Computed values

- T-phase (P4mm) BaTiO3 (001) layer between two grounded Pt (001) contacts, 17 cation planes (BaO termination), fcc Pt in-plane strained to match the film, abrupt single-domain, top-side terminal cations entirely replaced by Pb, P away from the bottom interface, planes counted from that bottom interface: r2SCAN+rVV10 (remark: not checked against measurements) layer-averaged cation Bader charge (cation layer 7) 1.56 e, layer-averaged cation Bader charge (cation layer 8) 2.29 e, layer-averaged cation Bader charge (cation layer 9) 1.56 e, layer-averaged cation Bader charge (cation layer 10) 2.29 e, layer-averaged cation Bader charge (cation layer 11) 1.56 e, layer-averaged cation Bader charge (cation layer 12) 2.29 e
- a shorted capacitor of wurtzite ZnO (0001) between Ta-ended TaC(111) electrodes, 8 cation planes thick, rock-salt TaC strained to fit the film, single domain, planes counted from the interface that the polarization points away from: r2SCAN+rVV10 (remark: not checked against measurements; an interface reacted) layer-averaged cation Bader charge (cation layer 7) 0.91 e, layer-averaged cation Bader charge (cation layer 8) 0.32 e
- TiN/o-Hf0.5Zr0.5O2/TiN stack in short circuit ((001)-oriented Pca2_1 film, Ti-terminated (111) electrodes), 8 cation planes thick, ordered alloy, rock-salt TiN strained to fit the film, abrupt single-domain model, polarization counted from cubic fluorite, with V in place of all the outermost cations and 1/2 O added for each outermost cation at its top interface, polarized away from the top interface, planes counted from the interface that the polarization points away from: r2SCAN+rVV10 (remark: not checked against measurements; some inner layers became distorted) layer-averaged cation Bader charge (cation layer 7) 2.55 e, layer-averaged cation Bader charge (cation layer 8) 2.01 e
- NiAl(001)/PbTiO3(001)/NiAl(001) capacitor (P4mm film, Ni-terminated electrodes) under short-circuit boundary conditions, 16 cation planes thick, ending in TiO2 below and PbO above, CsCl-type NiAl strained to fit the film, abrupt single-domain model, polarized away from the top interface, planes counted from the interface that the polarization points away from: r2SCAN+rVV10 (remark: not checked against measurements) layer-averaged cation Bader charge (cation layer 7) 1.44 e, layer-averaged cation Bader charge (cation layer 8) 2.31 e, layer-averaged cation Bader charge (cation layer 9) 1.44 e, layer-averaged cation Bader charge (cation layer 10) 2.31 e, layer-averaged cation Bader charge (cation layer 11) 1.44 e, layer-averaged cation Bader charge (cation layer 12) 2.31 e
- a shorted capacitor of wurtzite Zn0.67Mg0.33O (0001) between Pd(111) electrodes, 8 cation planes thick, ordered alloy with zigzag chains of the rarer cation, fcc Pd strained to fit the film, abrupt single-domain model, planes counted from the interface that the polarization points away from: r2SCAN+rVV10 (remark: not checked against measurements) layer-averaged cation Bader charge (cation layer 7) 1.40 e, layer-averaged cation Bader charge (cation layer 8) 1.28 e
- wurtzite AlN(0001) capacitor with shorted MoSi2(110) electrodes, 8 cation planes thick, tetragonal MoSi2 strained to fit the film, abrupt single-domain model, polarized from bottom to top, with one N vacancy in the outermost layer at the top interface, one per 75 Å², neutral cell, planes counted from the interface that the polarization points away from: r2SCAN+rVV10 (remark: not checked against measurements; an electrode reconstructed) layer-averaged cation Bader charge (cation layer 7) 2.33 e, layer-averaged cation Bader charge (cation layer 8) 2.06 e
- a shorted capacitor of polar (Pca21) Hf0.5Zr0.5O2 (001) between O-ended IrO2(100) electrodes, 8 cation planes thick, ordered alloy, rutile IrO2 strained to fit the film, abrupt single-domain model, polarization counted from cubic fluorite, with 1/2 N added for each outermost cation at its top interface, polarized toward the top interface, planes counted from the interface that the polarization points away from: r2SCAN+rVV10 (remark: not checked against measurements) layer-averaged cation Bader charge (cation layer 7) 2.66 e, layer-averaged cation Bader charge (cation layer 8) 2.60 e
- ferroelectric o-phase (Pca21) ZrO2 (001) layer between two grounded Mo (110) contacts, 8 cation planes thick, bcc Mo strained to fit the film, abrupt single-domain model, polarization counted from cubic fluorite, with 1 O added for each outermost cation at its top interface, polarized toward the top interface, planes counted from the interface that the polarization points away from: r2SCAN+rVV10 (remark: not checked against measurements) layer-averaged cation Bader charge (cation layer 7) 2.68 e, layer-averaged cation Bader charge (cation layer 8) 2.59 e
- short-circuited asymmetric capacitor of tetragonal BaTiO3 (001) (P4mm) on SrRuO3(001) with SrO termination, topped by Ir(001), 17 cation planes thick, ending in TiO2, cubic perovskite SrRuO3 and fcc Ir strained to fit the film, abrupt single-domain model, polarized away from the top interface, reached by spontaneous reversal from the opposite polarity, planes counted from the interface that the polarization points away from: r2SCAN+rVV10 (remark: not checked against measurements) layer-averaged cation Bader charge (cation layer 7) 2.29 e, layer-averaged cation Bader charge (cation layer 8) 1.56 e, layer-averaged cation Bader charge (cation layer 9) 2.29 e, layer-averaged cation Bader charge (cation layer 10) 1.56 e, layer-averaged cation Bader charge (cation layer 11) 2.29 e, layer-averaged cation Bader charge (cation layer 12) 1.56 e
- short-circuited Al(111)/wurtzite Al0.67Sc0.33N(0001)/Al(111) capacitor, 8 cation planes thick, ordered alloy with zigzag chains of the rarer cation, fcc Al strained to fit the film, abrupt single-domain model, polarized from bottom to top, with one N vacancy in the layer of cation plane 5 from the bottom, one per 55 Å², neutral cell, planes counted from the interface that the polarization points away from: r2SCAN+rVV10 (remark: not checked against measurements; an electrode reconstructed) layer-averaged cation Bader charge (cation layer 7) 2.22 e, layer-averaged cation Bader charge (cation layer 8) 2.02 e
- T-phase (P4mm) PbZr0.5Ti0.5O3 (001) layer between two grounded Pt (001) contacts, 16 cation planes thick, ending in (Zr,Ti)O2 below and PbO above, ordered alloy, fcc Pt strained to fit the film, abrupt single-domain model, polarized away from the top interface, planes counted from the interface that the polarization points away from: r2SCAN+rVV10 (remark: not checked against measurements) layer-averaged cation Bader charge (cation layer 7) 1.40 e, layer-averaged cation Bader charge (cation layer 8) 2.46 e, layer-averaged cation Bader charge (cation layer 9) 1.40 e, layer-averaged cation Bader charge (cation layer 10) 2.46 e, layer-averaged cation Bader charge (cation layer 11) 1.40 e, layer-averaged cation Bader charge (cation layer 12) 2.46 e